hydroxylated (0001) slab of wurtzite ZnO (bridging OH: 5.6 nm⁻²), surface O atom (bonded to H and Zn, and to Sn of the adsorbate; accepting an H bond from O, donating an H bond to O; 0.7 Å above the adsorbate-free surface's top heavy atom) beside the adsorbed product of the step O-Sn(iPr)(NMe2)2* + H2O → O-Sn(iPr)(NMe2)(OH)* + HNMe2 (earlier: Sn(iPr)(NMe2)3 binds at O-H and loses NMe2 as HNMe2), surface concentration Γ = 0.92 nm⁻² by r²SCAN on r²SCAN+rVV10 geometries (remark: the slab has an unscreened polarization field; the product may have lower forms) => ground-state Bader charge of O -1.30 e, final-state partial charge on O from Bader analysis, including the charge of the core hole -0.88 e